Calculated properties

Te2SO7 (Pmn2_1), Sb_{Te} defect / r2SCAN+rVV10 with HSE06 band edges / transition level above valence band (+1/-1) 1.75 eV / transition level below conduction band (+1/-1) 3.21 eV
MgHfMoO6 (P4_2nm), Vac_{O} defect, direct coordinates 0.21 0.21 0.17, Wyckoff symbol 4c / hybrid DFT (HSE06) (remark: further charges may be stable) / transition level above valence band (+2/+1) 2.47 eV / transition level below conduction band (+2/+1) 0.61 eV
HfO2 (Pca21), F on O's site next to La on Hf's site / hybrid DFT (HSE06) (remark: the host may rearrange around F_O–La_Hf(+2)) / transition level above valence band (+2/+1) 0.46 eV / transition level below conduction band (+2/+1) 5.63 eV
strontium nitride fluoride (Fd-3m), N_{F} defect / hybrid DFT (HSE06) (remark: further charges may be stable) / transition level above valence band (0/-1) 0.63 eV / transition level below conduction band (0/-1) 1.82 eV / transition level above valence band (-1/-2) 1.22 eV / transition level below conduction band (-1/-2) 1.23 eV
BeZnSn2As4 (I-4), Sn_{Zn} defect / r2SCAN with HSE06 band edges (remark: further charges may be stable) / transition level above valence band (+2/+1) 1.01 eV / transition level below conduction band (+2/+1) 0.14 eV
NbOF3 (Cmcm), S on F's site, site 8g at 0.22 0.29 0.25 / hybrid DFT (HSE06) (remark: further charges may be stable) / transition level above valence band (+3/+1) 3.13 eV / transition level below conduction band (+3/+1) 0.91 eV / transition level above valence band (+1/-1) 3.23 eV / transition level below conduction band (+1/-1) 0.82 eV
tetragonal dicopper sulfide, F_{S} defect / r2SCAN with HSE06 band edges (remark: further charges may be stable) / transition level above valence band (+1/-1) 1.15 eV / transition level below conduction band (+1/-1) 0.58 eV
SrBiS2F (P4/nmm), La on Sr's site / r2SCAN+rVV10 with HSE06 band edges (remark: further charges may be stable; By its imaginary polar vibration the perfect crystal would distort at 0 K, and these numbers are for the undistorted form; Its formation energy is below zero at every Fermi level, so either the crystal takes up this defect in bulk, or a competing phase that would limit it isn't listed) / transition level above valence band (+1/0) 1.22 eV / transition level below conduction band (+1/0) 0.00 eV